According to transition-state theory on rev-vdW-DF2//r2SCAN+rVV10, the reaction Ru(tmm)(CO)3 → Ru(tmm)(CO)2* + CO* (Ru(tmm)(CO)3 = tricarbonyl(trimethylenemethane)ruthenium) at a full inhibitor layer of CF3COOH (bound by CF3COOH → C2O2F3* + ½ H2; 6.1 per nm²), less one molecule per cell, on clean (111) surface of copper (lateral cell area 1.48 nm², under 10 Pa of gas) (remark: not checked against measurements; a surface atom is drawn up, over an unknown barrier; an unconfirmed saddle; the inhibitors move aside, over an unknown barrier; with estimated vibrations) has a log10 of the forward rate constant from the adsorbed state (s⁻¹) at 250 °C of -8.2.

According to transition-state theory on optB88-vdW//r2SCAN+rVV10, the reaction Hf(NMe2)4 → Hf(NMe2)3* + NMe2* (Hf(NMe2)4 = tetrakis(dimethylamido)hafnium) at a full inhibitor layer of butylphosphonic acid (bound by BuPO3H2 → PC4H10O3* + ½ H2; 5.4 per nm²), less one molecule per cell, on clean (0001) surface of cobalt (lateral cell area 1.47 nm², under 10 Pa of gas) (remark: not checked against measurements; a structure isn't fully relaxed; from a constrained structure, not a true saddle; the final products' energy is unknown; the inhibitors move aside, over an unknown barrier; with estimated vibrations) has a log10 of the site-normalised net rate (s⁻¹) at 150 °C, parallel reactions not considered of -60.2, a log10 of the site-normalised net rate (s⁻¹) at 250 °C, parallel reactions not considered of -49.8 and a log10 of the site-normalised net rate (s⁻¹) at 350 °C, parallel reactions not considered of -42.6.